{"compound": "rhombohedral vanadium trioxide (V2O3)", "space_group": "R-3, rhombohedral", "measured": "V2O3 (monoclinic, C2/c): ordered moment 1.25 μB (for V, antiferromagnetic phase)", "method": "TM", "remark": "doubtful", "largest spin moment on one atom [μB]": 1.663}
{"compound": "tetragonal Mg1 Rh5 Ti4", "space_group": "P4/mmm, tetragonal", "method": "PET-OMat-S (machine-learned potential)", "formation energy [eV/atom]": -0.7}
{"compound": "PdPt3Au2Zn2", "space_group": "I4mm", "method": "DFT (r2SCAN)", "density of states within about 0.4 eV of the Fermi level [states/eV per atom]": 0.361, "energy of mixing from Pd2AuZn and Pt2AuZn in the P4/mmm structure [meV/atom]": -1.339}
{"compound": "orthorhombic Co1 Pt1 Sn8", "space_group": "C222, orthorhombic", "method": "PBEsol+DMFT", "largest lasting moment of a d shell in the paramagnet [μB]": 0.133, "largest instantaneous moment of a d shell [μB]": 1.374, "mass enhancement of the quasiparticles": 1.100}
{"compound": "Fe2CoGe", "space_group": "F-43m", "system": "Ni substituting for Fe (next to 4 Co and 4 Fe), 1 in 16", "method": "PBEsol+DMFT", "largest lasting moment of a d shell in the paramagnet [μB]": 2.484, "largest instantaneous moment of a d shell [μB]": 2.704}
{"compound": "tetragonal Fe1 Ge1 Mn2 N1", "space_group": "I4/mcm, tetragonal", "system": "substitutional silicon impurity at the germanium site, substituted fraction x = 1/8", "method": "DFT (r2SCAN)", "remark": "doubtful: it relaxed to a cell whose proportions differ from the given one's by over 8%", "density of states within about 0.4 eV of the Fermi level [states/eV per atom]": 0.575, "spin polarisation near the Fermi level [%]": -58.55, "net spin moment of the cell [μB]": 73.14, "largest spin moment on one atom [μB]": 3.292}
{"compound": "rhombohedral ordered Hg0.25Zn0.75S0.75Se0.25", "space_group": "R3m, rhombohedral", "system": "neutral antisite zinc on the mercury sublattice, 32 atoms per supercell, pure elements as reference", "method": "OFR2", "remark": "doubtful: it includes the strain energy of another functional's geometry", "formation energy [eV]": -1.3}
{"compound": "tetragonal Ge1 Mn1 Sc1", "space_group": "P4/nmm, tetragonal", "system": "substitutional chromium impurity at the manganese site, substituted fraction x = 1/8", "method": "LDA+SOC", "density of states within about 0.4 eV of the Fermi level [states/eV per atom]": 0.914, "net spin moment of the cell [μB]": 13.19, "largest spin moment on one atom [μB]": 1.999, "largest orbital moment on one atom, in size [μB]": 0.019}
{"compound": "orthorhombic Ag1 Br4 H2 Rb1", "space_group": "I222, orthorhombic", "method": "r2SCAN+D3(BJ)-ATM", "formation energy [eV/atom]": -0.9}
{"compound": "monoclinic Bi6 S5 Se1 Te3", "space_group": "Cm, monoclinic", "method": "GAM", "electron effective mass [m_e]": 0.19}
{"compound": "orthorhombic Ge3 Ni1 Pt2 Ti3", "space_group": "Imm2, orthorhombic", "method": "MACE-MPA-0 (machine-learned potential)", "volume [Å³/atom]": 17}
{"compound": "RuCu4Al10", "space_group": "I4/mmm", "system": "Ge substituting for Al (site 1 of 3), 1 in 20", "method": "PET-OMAD-S (machine-learned potential)", "substitution energy [eV]": 0.1}
{"compound": "Al1 Ru4 Ti3", "system": "(100) slab, slab thickness ca. 9 Å, Miller indices {110} in the underlying cubic lattice, Ag substitution at the outermost Al positions", "method": "DFT (PBEsol)", "remark": "doubtful", "density of states within about 0.2 eV of the Fermi level [states/eV per atom]": 0.834}
{"compound": "Mg3Y3Au2Ga", "space_group": "P-62m", "system": "(10-10) surface, 13.1 Å film", "method": "hybrid DFT (HSE06)", "calculated band gap [eV]": 0.0}
{"compound": "rhombohedral Cl2 H1 La1", "space_group": "R3m, rhombohedral", "system": "neutral native lanthanum interstitial, 28 atoms per supercell", "method": "r2SCAN+D3(BJ)-ATM", "net spin moment of the cell [μB]": 3, "largest spin moment on one atom [μB]": 0.466}
{"compound": "cubic Mo3 Ti1", "space_group": "Fm-3m, cubic", "system": "(110) face, film 6.6 angstroms in thickness", "method": "DFT (r2SCAN)", "mean distance to the nearest neighbour [Å]": 2.673, "distance between the film's outermost nuclei [Å]": 4.518, "shortest distance between two atoms [Å]": 2.621}
{"compound": "monoclinic Sn2 Sr1 Te3", "space_group": "C2/m, monoclinic", "system": "substitutional sulfur impurity at the tellurium site (site 1 of 2), substituted fraction x = 1/15", "method": "r2SCAN+SOC", "remark": "doubtful: it includes the strain energy of another functional's geometry", "substitution energy [eV]": -0.6}
{"compound": "orthorhombic S8 Ta2 V1 W1", "space_group": "Imm2, orthorhombic", "system": "neutral sulfur monovacancy (site 2 of 4), 24 atoms per supercell, pure elements as reference", "method": "rVV10", "formation energy [eV]": 3.1}
{"compound": "Ba2Pt3PdGa4", "space_group": "C222", "system": "neutral Ga vacancy (site 2 of 3), 30-atom cell", "method": "DFT (PBEsol)", "density of states within about 0.4 eV of the Fermi level [states/eV per atom]": 0.511}
{"compound": "Mn2 Nb1 V1", "system": "(110) slab, thickness ~10 Å, Co replacing the outermost Mn atoms", "method": "hybrid DFT (HSE06)", "work function [eV]": 4.3}
{"compound": "rhombohedral Ga1 P3 Se4 Y8", "space_group": "R-3m, rhombohedral", "method": "vdW-DF3-opt2", "density of states within about 0.4 eV of the Fermi level [states/eV per atom]": 0.307}
{"compound": "trigonal Hf1 S6 Ta1 Zr1", "space_group": "P3m1, trigonal", "method": "hybrid DFT (HSE06)", "density of states within about 0.4 eV of the Fermi level [states/eV per atom]": 0.217}
{"compound": "ScCoCuIn", "space_group": "F-43m", "system": "neutral In vacancy, 32-atom cell", "method": "BEEF-vdW", "density of states within about 0.4 eV of the Fermi level [states/eV per atom]": 0.727, "spin polarisation near the Fermi level [%]": -14.31, "net spin moment of the cell [μB]": 4.851, "largest spin moment on one atom [μB]": 0.702}
{"compound": "ScSCl", "space_group": "Pmmn", "system": "sheet, 3 layers", "method": "r2SCAN+D3(BJ)", "ionization potential [eV]": 7.1}